Computed values

Crystal	System	Method	Remark	Quadrupole coupling C_Q of ¹¹⁵In [MHz]
InGaZnO4 (amorphous, low density, 5.24 g/cm³)	In atom (bonded to 5 O; 3.16 Å from the defect) at an O vacancy holding one H (charge +1; as H on metal; the missing O was bonded to 1 In, 1 Ga and 1 Zn; nearest metals Zn at 1.9 Å, In at 2.2 Å, Zn at 2.7 Å, Ga at 2.9 Å and In at 3.2 Å)	HSE06 on r2SCAN geometries	such values missed their lab check, which had only other elements; a learned potential made the glass	170